| compound | theory | remark | log10 of the forward rate constant in s⁻¹ at 200 °C, per site at unit coverages | log10 of the forward rate constant in s⁻¹ at 300 °C, per site at unit coverages | log10 of the forward rate constant in s⁻¹ at 400 °C, per site at unit coverages | lg(k_rev/s⁻¹) at 300 °C, site-normalised, unit coverages |
|---|---|---|---|---|---|---|
| CCHO* + O* -> CCO* + OH* on Ru (10-15) | harmonic transition-state theory on optB88-vdW//rev-vdW-DF2 | the same calculation in rev-vdW-DF2 missed its lab check on barriers | -8.6 | -4.8 | -2.0 | -1.3 |
| the reaction CHCHCHCHCH* + O* → CHCHCCHCH* + OH* on Mo(110) | harmonic transition-state theory on r2SCAN+rVV10//rev-vdW-DF2 | the same calculation in rev-vdW-DF2 missed its lab check on barriers | -0.6 | 1.8 | 3.5 | 6.6 |